Calculated properties

r²SCAN+D3(BJ) run on trigonal Pt5SSe5Te4 [P3m1], As at the Se position (As(Se)) (site 4 of 5), 1 out of 15 finished: density of states N(E) averaged over approximately EF ± 0.4 eV = 0.309 states/eV per atom
HSE run on rhombohedral Pd3Mg4 [R-3], neutral interstitial H atom (H(i)), supercell of 28 atoms finished: density of states N(E) averaged over approximately EF ± 0.4 eV = 0.304 states/eV per atom
GGA-PBEsol run on Yb2MnS4 [I41/amd] (remark: doubtful) finished: density of states N(E) averaged over approximately EF ± 0.4 eV = 0.009 states/eV per atom, spin polarization near the Fermi level = 72.61 %
r²SCAN+SOC run on hexagonal GaZnCu6 [P-6m2] finished: density of states N(E) averaged over approximately EF ± 0.4 eV = 0.281 states/eV per atom
HSE run on tetragonal ZnPdLa2As2O2 [P-4m2] finished: density of states N(E) averaged over approximately EF ± 0.4 eV = 0.317 states/eV per atom
GGA-PBEsol run on orthorhombic Ba2P [Cmce], Sr at the Ba position (Sr(Ba)), 1 out of 16 finished: density of states N(E) averaged over approximately EF ± 0.4 eV = 0.686 states/eV per atom
r²SCAN run on tetragonal Ru2BaBP [I4mm], neutral missing B atom (V(B)), supercell of 25 atoms finished: density of states N(E) averaged over approximately EF ± 0.4 eV = 0.521 states/eV per atom
HSE run on MgLa2Ni4Sb3 [P-4m2], neutral Sb vacancy (4-fold site), 30-atom cell finished: density of states N(E) averaged over approximately EF ± 0.4 eV = 0.448 states/eV per atom
rMS-RPBEl run on rhombohedral Np2NSb [R-3m], C at the N position (C(N)), x_C = 25% finished: density of states N(E) averaged over approximately EF ± 0.4 eV = 2.288 states/eV per atom, spin polarization near the Fermi level = 72.99 %, total magnetization of the cell = 29.25 μ_B, highest spin moment of any atom = 3.545 μ_B
HSE06+D3(BJ) run on rhombohedral MoTaS4 [R3m], Sb at the Ta position (Sb(Ta)), 1 out of 4 (remark: doubtful) finished: density of states N(E) averaged over approximately EF ± 0.4 eV = 0.163 states/eV per atom
GGA-PBEsol run on tetragonal Cu8CaAs4 [I4/m], neutral native Cu interstitial (Cu(i)), supercell of 26 atoms (remark: doubtful: it relaxed to a cell whose proportions differ from the given one's by over 8%) finished: density of states N(E) averaged over approximately EF ± 0.4 eV = 0.274 states/eV per atom
GGA-PBEsol run on trigonal Sc2C [P-3m1], Re at the Sc position (Re(Sc)), 1 out of 18 finished: density of states N(E) averaged over approximately EF ± 0.4 eV = 0.854 states/eV per atom
HSE run on orthorhombic V5Ta5Si6 [Amm2] finished: density of states N(E) averaged over approximately EF ± 0.4 eV = 0.457 states/eV per atom
r²SCAN run on tetragonal Cu3ScY2 [P4/mmm], neutral missing Sc atom (V(Sc)), supercell of 24 atoms finished: density of states N(E) averaged over approximately EF ± 0.4 eV = 0.702 states/eV per atom
vdW-DF run on trigonal PtSnS2Te2 [P3m1], Cl at the S position (Cl(S)) (site 1 of 2), 1 out of 8 finished: density of states N(E) averaged over approximately EF ± 0.4 eV = 0.395 states/eV per atom
GGA-PBEsol run on rhombohedral TiZr4Hf3N8 [R-3m], O at the N position (O(N)) (next to 3 Hf and 3 Zr), 1 out of 16 finished: density of states N(E) averaged over approximately EF ± 0.4 eV = 0.341 states/eV per atom
GGA-PBEsol run on Ag8P [I4/mmm], neutral Ag vacancy (next to 11 Ag and 1 P), 27-atom cell finished: density of states N(E) averaged over approximately EF ± 0.4 eV = 0.307 states/eV per atom
r²SCAN run on CsCl-type RuSi [Pm-3m], Ag at the Si position (Ag(Si)), 1 out of 16 finished: density of states N(E) averaged over approximately EF ± 0.4 eV = 0.210 states/eV per atom
GGA-PBEsol run on monoclinic Ta7GeCo4 [Cm], intermediate defect pair (remark: doubtful: the average over energy may be far from the value at the Fermi level itself, and can even change the other way) finished: density of states N(E) averaged over approximately EF ± 0.4 eV = 0.897 states/eV per atom
r²SCAN+D3(BJ)-ATM run on tetragonal MoW2Ta [P4mm] finished: density of states N(E) averaged over approximately EF ± 0.4 eV = 0.413 states/eV per atom
r²SCAN+SOC run on hexagonal SnAl5Sr3Ba2 [P-6m2], Zn at the Al position (Zn(Al)) (3-fold site), 1 out of 20 (remark: doubtful) finished: density of states N(E) averaged over approximately EF ± 0.4 eV = 0.345 states/eV per atom
vdW-DF3-opt1 run on AuCu4In [F-43m] finished: density of states N(E) averaged over approximately EF ± 0.4 eV = 0.330 states/eV per atom
HISS run on monoclinic WCo6Mn6Ge5 [Cm], near configuration finished: density of states N(E) averaged over approximately EF ± 0.4 eV = 0.248 states/eV per atom, spin polarization near the Fermi level = -10.34 %, total magnetization of the cell = 54.49 μ_B, highest spin moment of any atom = 3.913 μ_B
r²SCAN run on monoclinic Cu5Pt [Cm], neutral missing Cu atom (V(Cu)) (site 3 of 5), supercell of 36 atoms finished: density of states N(E) averaged over approximately EF ± 0.4 eV = 0.369 states/eV per atom
GGA-PBEsol run on cubic Zn6Fe [Fm-3m], Mn at the Fe position (Mn(Fe)), 1 out of 4 finished: density of states N(E) averaged over approximately EF ± 0.4 eV = 0.325 states/eV per atom, spin polarization near the Fermi level = 25.51 %, total magnetization of the cell = 3.811 μ_B, highest spin moment of any atom = 1.644 μ_B
r²SCAN+rVV10 run on orthorhombic Ga3Fe3Mn2 [Pmmm] finished: density of states N(E) averaged over approximately EF ± 0.4 eV = 0.548 states/eV per atom, spin polarization near the Fermi level = -28.11 %, highest spin moment of any atom = 3.141 μ_B
mBEEF run on rock-salt InAs finished: density of states N(E) averaged over approximately EF ± 0.4 eV = 0.548 states/eV per atom
GGA-PBEsol run on NiTeO2 [R-3m], F substituting for O, 1 in 16 finished: density of states N(E) averaged over approximately EF ± 0.4 eV = 0.490 states/eV per atom, spin polarization near the Fermi level = -3.91 %, total magnetization of the cell = 0.147 μ_B, highest spin moment of any atom = 1.374 μ_B
HSE run on tetragonal Al7CuY2 [P4mm], neutral missing Al atom (V(Al)) (site 1 of 5), supercell of 30 atoms finished: density of states N(E) averaged over approximately EF ± 0.4 eV = 0.256 states/eV per atom
HSE run on O3-type TiNaS2 finished: density of states N(E) averaged over approximately EF ± 0.4 eV = 0.482 states/eV per atom
DFT-LDA run on hexagonal SnTi4PN2 [P-6m2], Zr at the Ti position (Zr(Ti)) (site 2 of 2), 1 out of 16 finished: density of states N(E) averaged over approximately EF ± 0.4 eV = 0.520 states/eV per atom
HSE run on triclinic SnZrS3Se [P1], W at the Sn position (W(Sn)) (5-fold site), 1 out of 4 finished: density of states N(E) averaged over approximately EF ± 0.4 eV = 0.093 states/eV per atom